Calculated properties

According to r²SCAN, BaRhGe3 (space group I4mm) has a net spin moment of 0.0 Bohr magnetons per atom.
According to r²SCAN+D4, B2SeS (space group R-3m) has a net spin moment of 0.0 Bohr magnetons per atom.
According to r²SCAN, SrAu2O2 (space group I41/amd) has a net spin moment of 0.0 Bohr magnetons per atom.
According to r²SCAN, NiRh2Sb3Te3 (space group Pmn21) has a net spin moment of 0.0 Bohr magnetons per atom.
According to r²SCAN, A-gadolinium sesquioxide has a net spin moment of 0.0 Bohr magnetons per atom.
At the r²SCAN level, Cs3SrH5 (space group P4/mmm) shows a net spin moment of 0.0 Bohr magnetons per atom.
At the r²SCAN level, NaCaVO4 (space group Cmcm) shows a net spin moment of 0.0 Bohr magnetons per atom.
According to r²SCAN, CsRbBa2F6 (space group Cmcm) has a net spin moment of 0.0 Bohr magnetons per atom.